First-principles data

| crystal | symmetry | case | functional | remark | result |
|---|---|---|---|---|---|
| EuMn2Sb2 | No. 156 | pressurized to 6 GPa | r²SCAN | doubtful | electronic DOS in a window of about ±0.2 eV centered on the Fermi energy 0.409 states/eV per atom; spin polarisation in the vicinity of the Fermi level 63.86 % |
| copper cobalt tin selenide | No. 121 | under biaxial strain of -1.2% in the (110) plane | r²SCAN | - | electronic DOS in a window of about ±0.2 eV centered on the Fermi energy 0.167 states/eV per atom; spin polarisation in the vicinity of the Fermi level 0.00 %; maximum local spin moment 2.184 μ_B |
| tetramanganese nitride | No. 215 | - | r²SCAN | doubtful | electronic DOS in a window of about ±0.2 eV centered on the Fermi energy 1.184 states/eV per atom |
| TiNb3C2N2 | No. 187 | - | r²SCAN | - | electronic DOS in a window of about ±0.2 eV centered on the Fermi energy 0.405 states/eV per atom; Hill-averaged shear modulus G_H 127.4 GPa; E_VRH 335.5 GPa; elastic stiffness coefficient c11 567.0 GPa; elastic stiffness coefficient c12 183.6 GPa; elastic stiffness coefficient c13 153.6 GPa |
| ruthenium tetraboride | No. 58 | - | PBE | - | electronic DOS in a window of about ±0.2 eV centered on the Fermi energy 0.242 states/eV per atom |
| Pb5C4Ge | No. 160 | - | vdW-DF-C09 | - | electronic DOS in a window of about ±0.2 eV centered on the Fermi energy 0.216 states/eV per atom |
| PbPt3S4 | No. 47 | - | LDA (VWN) | - | electronic DOS in a window of about ±0.2 eV centered on the Fermi energy 0.405 states/eV per atom |
| fcc iridium | No. 225 | - | r²SCAN | - | electronic DOS in a window of about ±0.2 eV centered on the Fermi energy 0.889 states/eV per atom; average electron speed at the Fermi level 8.105 10⁵ m/s |
| MnPtTe2 | No. 44 | biaxially strained by +3.6% in the (001) plane, cell otherwise fixed | PBE | - | electronic DOS in a window of about ±0.2 eV centered on the Fermi energy 0.626 states/eV per atom; spin polarisation in the vicinity of the Fermi level -14.77 %; maximum local spin moment 4.077 μ_B |
| Ta2Nb2CN3 | No. 139 | pressurized to 5 GPa | r²SCAN | - | electronic DOS in a window of about ±0.2 eV centered on the Fermi energy 0.441 states/eV per atom |
| WBiI | No. 187 | - | LDA | - | electronic DOS in a window of about ±0.2 eV centered on the Fermi energy 0.984 states/eV per atom |
| V3Ta3C4 | No. 164 | pressurized to 5 GPa | PBE | - | electronic DOS in a window of about ±0.2 eV centered on the Fermi energy 0.553 states/eV per atom; spin polarisation in the vicinity of the Fermi level 4.24 %; maximum local spin moment 0.733 μ_B |
| D023 hafnium trialuminide | - | - | r²SCAN | - | electronic DOS in a window of about ±0.2 eV centered on the Fermi energy 0.263 states/eV per atom |
| NiCu3 | No. 65 | pressurized to 1.5 GPa | vdW-DF-cx | - | electronic DOS in a window of about ±0.2 eV centered on the Fermi energy 0.505 states/eV per atom; average electron speed at the Fermi level 5.525 10⁵ m/s |
| NbS2 | - | sheet, +3% uniaxial strain in its plane, at right angles to a shortest lattice vector, other dimensions held | LDA | - | electronic DOS in a window of about ±0.2 eV centered on the Fermi energy 0.912 states/eV per atom |
| cubic SrTaO3 | - | - | PBEsol | doubtful | electronic DOS in a window of about ±0.2 eV centered on the Fermi energy 0.221 states/eV per atom |